Calculated properties

Zn₃Ba (space group P4/mmm, No. 123) | DFT (r2SCAN) (remark: doubtful) | mean Fermi velocity: 5.565 10⁵ m/s
CdBaSe₂ (space group P6₃/mmc, No. 194) | DFT-PBEsol (remark: doubtful) | static dielectric constant: 20.0
SnCdSr (space group P6₃mc, No. 186) | DFT-PBEsol | lowest optical phonon at the zone centre (negative if imaginary): 71.78 cm⁻¹
GaCo₂Sr₂Ge (space group P4mm, No. 99) | DFT (r2SCAN) (remark: doubtful: it relaxed to a cell whose proportions differ from the given one's by over 8%) | lowest optical phonon at the zone centre (negative if imaginary): 81.20 cm⁻¹
In₄Al₂ZnMgSr₄ (space group P1, No. 1) | HISS | volume: 28.0 Å³ per atom
Ca3ZnAl3Ga2 (space group P-62m) | DFT-PBEsol | phonon-limited resistivity at 300 K: 35.3 μΩ cm
NiLiTe₂ (space group R3̄m, No. 166) | DFT (r2SCAN) | formation energy: -0.42 eV per atom
WNbGe (space group P6̄2m, No. 189) | HSE03 | density of states within about 0.2 eV of the Fermi level: 0.280 states/eV per atom